revTPSS predicts that the (11-20) surface of wurtzite MgSe (P63mc) (4.2 Å film) has an ionization potential (IP) of 6.47 eV.

PBEsol gives the (110) ordered RbBr<sub>0.5</sub>I<sub>0.5</sub> surface (P4/mmm, #123) (14.2 Å film) an ionization potential (IP) of 5.75 eV.